crystal & symmetry & system & method & result & expt. \\
\hline
Ba2Co2Al2F3 & P4/nmm & no spin & r2SCAN meta-GGA & density 5.14 g/cm³; cohesive energy 4.71 eV/atom; states at Fermi level 0.223 per eV per atom & - \\
PtIrNi$_3$Re$_3$ & #187 & - & r2SCAN meta-GGA & net moment 0.00 μB per atom & - \\
TaLuSr$_2$O$_6$ & #87 & - & HSE06 hybrid DFT & computed least direct gap 5.48 eV & - \\
MnO(OH) & Pnma & - & r2SCAN meta-GGA & largest atomic moment 3.21 μB; magnetisation 0.00 T; lead of parallel spins over the best other order -63 meV per magnetic atom & - \\
V$_2$TiO$_7$ & #11 & - & r²SCAN+rVV10 & energy of formation -2.72 eV per atom & - \\
Zn$_2$MgN$_2$ & #164 & - & r2SCAN meta-GGA & density 5.60 g/cm³; energy above competing phases 3 meV/atom; cohesive energy 3.17 eV/atom & - \\
MgPdPtCu & P4/nmm & - & r2SCAN meta-GGA & net moment 0.00 μB per atom & - \\
CuNaC$_2$O$_4$ & #2 & - & HSE06 hybrid DFT & net moment 0.00 μB per atom & - \\
FeBaLiSe$_3$ & #12 & - & r²SCAN+rVV10 & energy of formation -1.31 eV per atom & - \\
ZrCu$_3$NaS$_4$ & #215 & - & r2SCAN meta-GGA & density 3.78 g/cm³; energy above competing phases 112 meV/atom; cohesive energy 4.27 eV/atom & - \\
orthorhombic MnP & Pnma & - & r2SCAN meta-GGA & net moment 0.00 μB per atom & saturation moment per atom 0.65 μB (MnP type, saturation magnetisation) \\
KBCl$_4$ & #88 & - & DFT (PBE) & density 1.83 g/cm³; cohesive energy 3.47 eV/atom & - \\
Mg$_2$BaLi$_2$Si$_2$ & #166 & - & DFT (PBE) & bulk modulus 40 GPa & - \\
PtLa$_2$Si$_3$ & #51 & - & r2SCAN meta-GGA & density 7.00 g/cm³; energy above competing phases 8 meV/atom; cohesive energy 5.69 eV/atom; states at Fermi level 0.44 per eV per atom & - \\
VF$_3$ & #14 & - & r2SCAN meta-GGA & computed band gap 0.62 eV & - \\
BeNiSi & #62 & - & a learned potential, on a structure that the potential relaxed and DFT didn't & volume by a learned potential, on a structure that it relaxed and DFT didn't 10.17 Å³ per atom; formation energy by a learned potential, on a structure that it relaxed and DFT didn't -0.280 eV per atom; energy above rivals by a learned potential, on a structure that it relaxed and DFT didn't 101 meV per atom & - \\
Fe2IrTcO8 & P2 & - & r2SCAN meta-GGA & net moment 0.00 μB per atom & - \\
OsO$_2$F & #20 & - & r2SCAN meta-GGA & lead of the best altermagnetic order over the best other 15.5 meV per magnetic atom; mean altermagnetic splitting 0.202 eV; largest altermagnetic splitting 0.83 eV; spin polarisation of a current along its best direction 48 % & - \\
Cs2LaIO6 & Fm-3m & - & HSE06 hybrid DFT & computed least direct gap 4.03 eV & - \\
LiLa2MoO6 & P21/c & - & r2SCAN meta-GGA & largest atomic moment 0.48 μB; magnetisation 0.09 T & - \\
MnNiSe$_3$ & #14 & - & r²SCAN+rVV10 & net moment 0.00 μB per atom & - \\
GaPdRhUGe & #129 & - & r2SCAN meta-GGA & energy of formation -0.64 eV per atom & - \\
buetschliite-type K$_2$MnSe$_2$O$_6$ & - & - & r2SCAN meta-GGA & energy of formation -1.51 eV per atom & - \\
GaMn$_2$CsO$_6$ & #63 & - & r²SCAN+U & computed band gap 2.59 eV & - \\